dangling bond of N3≡Ga• type near the GaN(0001)/Al2SiO5 interface, 0.9 Å into the GaN from interface 1, the Ga face, (0001), of GaN against Al2SiO5, total charge 0, reaction: among the atoms of Ga• + H2, a step that breaks H-H and forms Ga-H | HSE (remark: one path at one site in one model; a more direct path may be much lower; not checked against measurements) | energy of the transition state relative to the neutral dangling bond alone and H2 in the gas 1.70 eV